crystalline WYN2 on amorphous Al2O3 | DFT (r2SCAN) (remark: a learned potential made the glass) | work function of the parted electrode 2.929 eV | unrelaxed work of separation 2.147 J/m²
Mo on amorphous HfO2 | DFT (r2SCAN) (remark: a learned potential made the glass) | work function of the parted electrode 4.019 eV | unrelaxed work of separation 2.770 J/m²
CuGa/HfSiO₄ interface | DFT (r2SCAN) (remark: a learned potential made the glass) | work function of the parted electrode 4.347 eV | unrelaxed work of separation 0.368 J/m²
largely disordered La₃Ru/ZrO₂ interface, with 2 O/nm² at the interface | DFT (r2SCAN) (remark: a learned potential made the glass) | work function of the parted electrode 2.718 eV | unrelaxed work of separation 4.545 J/m²
Al3Zr on amorphous Al2O3 | DFT (r2SCAN) (remark: a learned potential made the glass) | work function of the parted electrode 4.107 eV | unrelaxed work of separation 1.588 J/m²
crystalline Ni₃Tc/HfO₂ interface | DFT (r2SCAN) (remark: a learned potential made the glass) | work function of the parted electrode 4.825 eV | unrelaxed work of separation 1.662 J/m²
crystalline IrMo/HfSiO₄ interface, with 7 O/nm² at the interface | DFT (r2SCAN) (remark: a learned potential made the glass) | work function of the parted electrode 5.779 eV | unrelaxed work of separation 1.475 J/m²
Pb₃Fe/HfO₂ interface | DFT (r2SCAN) (remark: a learned potential made the glass) | work function of the parted electrode 3.878 eV | unrelaxed work of separation 0.342 J/m²
crystalline Zr₃NbN₄/HfO₂ interface, with 2 O/nm² at the interface | DFT (r2SCAN) (remark: a learned potential made the glass) | work function of the parted electrode 4.821 eV | unrelaxed work of separation 4.119 J/m²
crystalline Mo₃Nb/ZrO₂ interface, with 7 O/nm² at the interface | DFT (r2SCAN) (remark: a learned potential made the glass) | work function of the parted electrode 5.595 eV | unrelaxed work of separation 3.061 J/m²